First-principles data

formula; functional; result
H₂N-Si-O-Si-NH₂ surface dimer (ε = +1.5%); DFT (PBE); "strain and crowding energy -0.17 eV per dimer; ionisation energy 3.64 eV"
dimer configuration with oxygen bridging H–Si on the left and Si(O)–F on the right; DFT (PBE); "strain and crowding energy 0.60 eV per dimer; ionisation energy 5.87 eV"
HO–Si(NH)–CH₂–Si–OCH₃ surface dimer (strain ε = −1%); DFT (PBE); "strain and crowding energy 1.34 eV per dimer; ionisation energy 3.79 eV"
+1.5%-strained H₂N–Si–CH₂–Si(O)(O)–Br dimer structure; DFT (PBE); "strain and crowding energy 1.04 eV per dimer; ionisation energy 4.63 eV"
surface of HO–Si–Si(O)–Br dimers strained by +1%; DFT (PBE); "strain and crowding energy 0.92 eV per dimer; ionisation energy 4.97 eV"
Si–O–Si dimer with HO– on the left Si atom and –H on the right; DFT (PBE); "strain and crowding energy -0.09 eV per dimer; ionisation energy 4.60 eV"
+0.5% strained H₂N-Si-CH₂-Si-F dimer structure; DFT (PBE); strain and crowding energy 0.25 eV per dimer
H–Si–Si–OCH₃ dimer with S inserted into the dimer bond (−2% applied strain); DFT (PBE); "strain and crowding energy 0.30 eV per dimer; ionisation energy 4.20 eV"
H₂N-Si-O-Si(NH)-H dimer configuration; DFT (PBE); "strain and crowding energy 0.94 eV per dimer; ionisation energy 4.32 eV"
+1% strained Si surface made up of F-Si-Si-Cl dimers; DFT (PBE); strain and crowding energy 0.21 eV per dimer
HO–Si–Si(O)–NH2 dimers at +1% strain; DFT (PBE); strain and crowding energy 0.75 eV per dimer
−1% strained surface of H₃C–Si–NH–Si–OCH₃ dimers; DFT (PBE); "strain and crowding energy 0.65 eV per dimer; ionisation energy 3.32 eV"
surface composed of NC–Si–Si–CH₃ dimers; DFT (PBE); strain and crowding energy 0.06 eV per dimer
dimer configuration F-Si(CH₂)-O-Si-H strained by +1.5%; DFT (PBE); "strain and crowding energy 0.96 eV per dimer; ionisation energy 5.41 eV"
O-bridged dimer structure H₃C-Si-O-Si-OH; DFT (PBE); "strain and crowding energy 0.08 eV per dimer; ionisation energy 4.12 eV"
F–Si–Si–CH₃ dimer with O inserted into the dimer bond (+1% applied strain); DFT (PBE); strain and crowding energy 0.02 eV per dimer
+0.5% strained H₃C-Si-NH-Si-Br dimer structure; DFT (PBE); "strain and crowding energy 0.75 eV per dimer; ionisation energy 4.53 eV"
H₃CO–Si(O)(O)–Si(O)–CH₃ dimer (ε = +0.5%); DFT (PBE); strain and crowding energy 1.77 eV per dimer
Br–Si–NH–Si–Cl dimer under +1.5% strain; DFT (PBE); "strain and crowding energy 0.63 eV per dimer; ionisation energy 5.15 eV"
F–Si(O)(O)–O–Si–CH3 dimers at −2% strain; DFT (PBE); "strain and crowding energy 0.67 eV per dimer; ionisation energy 4.99 eV"
H2N–Si(O)–NH–Si–OH dimers at +1% strain; DFT (PBE); "strain and crowding energy 0.19 eV per dimer; ionisation energy 4.24 eV"
S-bridged dimer structure HS-Si-S-Si-OH; DFT (PBE); strain and crowding energy 0.49 eV per dimer
H₂N-Si-O-Si-OH surface dimer (ε = +1.5%); DFT (PBE); strain and crowding energy -0.34 eV per dimer
H₂N–Si(O)–CH₂–Si–OH surface dimer (strain ε = +0.5%); DFT (PBE); "strain and crowding energy 0.70 eV per dimer; ionisation energy 3.98 eV"
H–Si–O–Si(O)–OCH3 dimers at +1% strain; DFT (PBE); "strain and crowding energy 0.53 eV per dimer; ionisation energy 4.09 eV"
H₂N-Si-NH-Si(NH)-F dimer configuration; DFT (PBE); "strain and crowding energy 0.72 eV per dimer; ionisation energy 4.71 eV"